HISS predicts that interstitial H near the interface of amorphous Al2O3 on amorphous InGaZn4O7 (3.9 Å into the amorphous InGaZn4O7 from interface 2, bonded to 1 O at charge +1, bonded to 1 In + 1 Zn at charge -1) (remark: one site in one model; one charge is only metastable; includes a wider rearrangement of the stack; its depth differs with its charge; the same calculation in HSE06 missed its lab check) has a (+1/0) charge transition level above the a-InGaZn4O7 VBM of 5.40 eV.

HSE06 gives near-interfacial V_O in an amorphous HfO2/InGaZn4O7 bilayer, both layers amorphous (layer: amorphous InGaZn4O7, distance from interface 2: 2.0 Å, bonded atoms: 1 Ga + 1 In + 2 Zn) (remark: one site in one model; one charge is only metastable; the glass itself may hold the carrier; the defect moves or rebonds away from this site; includes a wider rearrangement of the stack; a lower structure may be missing; this method missed its lab check) a (+2/0) charge transition level above the a-InGaZn4O7 VBM of 2.81 eV, an E_C − E_t (+2/0, a-InGaZn4O7) of -0.34 eV, a (+2/0) charge transition level above the a-HfO2 VBM of 2.83 eV and an E_C − E_t (+2/0, a-HfO2) of 2.72 eV.